At the rev-vdW-DF2//r2SCAN+rVV10 level, the ligand transfer F* + BCl3 → Cl* + BFCl2, which hands Cl to a top In atom (originally bonded to 6 F; already with 2 Cl in place of as many F) on InF3(01-12) (1.17 nm² cell) (remark: r2SCAN+rVV10 missed its lab check on barriers; other bonds change too; the product has a lower form; the saddle may be that of another motion) shows an overall barrier (largest rise from any state to a later one, desorption included) of 1.29 eV.